DFT results

## rhombohedral Cd₂Mg₅O₇ (cadmium magnesium oxide) [R3m]
HSE06 hybrid DFT results
calculated electronic band gap: 2.5 eV